{"compound": "Mo2STe7W2", "space_group": "Cm", "method": "rev-vdW-DF2", "volume [Å³/atom]": 24.6}
{"compound": "Hf3ZrO8", "space_group": "Amm2", "system": "+2% uniaxial strain along [001]", "method": "DFT-PBEsol", "theoretical energy gap [eV]": 4.47}
{"compound": "dhcp Pd", "system": "(0001) plane strained biaxially by +2%", "method": "PET-OMat-S (machine-learned potential)", "energy relative to the unstrained structure [meV per atom]": 8.552, "mean in-plane stress (negative in compression) [GPa]": 4.222}
{"compound": "O4TiW", "space_group": "I-4m2", "method": "DFT-r2SCAN", "volume [Å³/atom]": 11.0}
{"compound": "Cs2F6Ti", "space_group": "P-3m1", "system": "(0001) plane strained biaxially by -0.75%", "method": "DFT-PBEsol", "remark": "without LO-TO splitting", "top zone-centre optical mode [1/cm]": 578}
{"compound": "Cd6S3Se2Te", "space_group": "Cm", "system": "(001) plane strained biaxially by +1%", "method": "Stillinger-Weber (force field)", "energy relative to the unstrained structure [meV per atom]": 1.749, "mean in-plane stress (negative in compression) [GPa]": 1.022}
{"compound": "AsIn4N3", "space_group": "P-43m", "system": "ε_[111] = +0.75%, uniaxial", "method": "DFT-PBE", "energy relative to the unstrained structure [meV per atom]": 0.297, "uniaxial stress σ (positive in tension) [GPa]": 0.883}
{"compound": "corundum-type O3V2", "space_group": "R-3c", "system": "uniaxial ε_[0001] = +3%, ε⊥ = 0", "method": "DFT-PBE", "mean nearest-neighbor separation [Å]": 1.997, "shortest center-to-vertex distance in the O coordination polyhedron [Å]": 1.997, "maximum distance from O to its first-shell neighbors [Å]": 2.056}
{"compound": "CaPt4Zr", "space_group": "F-43m", "method": "DFT-PBEsol", "volume [Å³/atom]": 17.7}
{"compound": "Rb2Te", "space_group": "P63/mmc", "system": "pressurized to 1.5 GPa", "method": "DFT-HSE06", "theoretical energy gap [eV]": 2.75, "measured": "Rb2Te (phase not stated) at ambient pressure: band gap 3.3 eV"}
{"compound": "Ho4Ni13B4", "space_group": "Cmmm", "method": "DFT-PBE", "ΔEf [eV/atom]": -0.39}
{"compound": "HfPd2Si4Ta", "space_group": "Pm", "system": "(100) plane strained biaxially by -1%", "method": "DFT (LDA)", "theoretical energy gap [eV]": 0.00}
{"compound": "Ag2O2Zn", "space_group": "P21/c", "system": "(100) plane strained biaxially by +2%", "method": "PET-OMat-S (machine-learned potential)", "energy relative to the unstrained structure [meV per atom]": 3.891, "mean in-plane stress (negative in compression) [GPa]": 2.077}
{"compound": "ordered Ta0.5Nb0.5C", "space_group": "C2/m", "system": "ε_[001] = -0.8%, uniaxial", "method": "DFT-r2SCAN", "unit-cell edge length a [Å]": 10.51, "lattice parameter b [Å]": 3.168, "unit-cell edge length c [Å]": 5.441, "crystal density [g/cm3]": 11.09, "mean nearest-neighbor separation [Å]": 2.226, "shortest center-to-vertex distance in the Ta coordination polyhedron [Å]": 2.222}
{"compound": "AlInO4Zn", "space_group": "Imma", "method": "DFT-PBEsol", "softest optical mode frequency at q = 0 (negative if unstable) [1/cm]": 97.85, "average ε∞": 4.128, "static refractive index n(0) averaged over directions": 2.032}
{"compound": "BaO3Sn", "space_group": "Imma", "method": "MACE-MPA-0 (machine-learned potential)", "ΔEf [eV/atom]": -2.33}
{"compound": "Pb2ZnSeTe2", "space_group": "I4mm", "method": "PET-OMat-S (machine-learned potential)", "volume [Å³/atom]": 30.1}
{"compound": "Cl2Zn", "space_group": "R-3m", "method": "mBJ", "remark": "doubtful", "hole effective mass mh* harmonically averaged over directions [m0]": 2.078}
{"compound": "C2TaTi", "space_group": "P4/mmm", "method": "PET-OMAD-S (machine-learned potential)", "C44 [GPa]": 130.6}
{"compound": "vacancy-ordered double perovskite Cs2I6Te", "system": "shear strain of +1.2% between the [110] and [001] directions", "method": "DFT-PBEsol", "theoretical energy gap [eV]": 1.14, "measured": "unstrained Cs2I6Te (Fm-3m): optical gap 1.59 eV (approximate, UV-visible diffuse reflectance)"}
{"compound": "Ca2HP", "space_group": "P-6m2", "system": "pressurized to 6 GPa", "method": "DFT-r2SCAN", "hole effective mass mh* harmonically averaged over directions [m0]": 1.130}
{"compound": "O4SiTi", "space_group": "Cmmm", "system": "with the lattice vectors of SnSiO4", "method": "DFT-PBE", "theoretical energy gap [eV]": 1.03}
{"compound": "GeSiO4", "space_group": "Cc", "system": "-2.4% biaxial strain in the (001) plane, other dimensions held", "method": "DFT-PBE", "remark": "doubtful", "hole effective mass mh* harmonically averaged over directions [m0]": 4.517}
{"compound": "cubic perovskite HfO3Pb", "method": "DFT-PBE", "conduction-band effective mass [m0]": 0.28}